Simulation summary

Mg3Pt (space group P6_3cm, #185), crystal structure from r2SCAN | r²SCAN+SOC | specific Sharvin conductance, (0001) plane 0.409 ×10¹⁵ S/m² | specific Sharvin conductance, (10-10) plane 0.468 ×10¹⁵ S/m² | specific Sharvin conductance, (11-20) plane 0.476 ×10¹⁵ S/m² | specific Sharvin conductance, (10-11) plane 0.476 ×10¹⁵ S/m²
Lu2Ni2In (space group Cmmm, #65), a < b setting | r²SCAN+SOC (remark: not checked against measurements) | specific Sharvin conductance, (001) plane 0.543 ×10¹⁵ S/m² | specific Sharvin conductance, (100) plane 0.621 ×10¹⁵ S/m² | specific Sharvin conductance, (010) plane 0.309 ×10¹⁵ S/m² | specific Sharvin conductance, (110) plane 0.615 ×10¹⁵ S/m² | specific Sharvin conductance, (101) plane 0.674 ×10¹⁵ S/m² | specific Sharvin conductance, (011) plane 0.547 ×10¹⁵ S/m²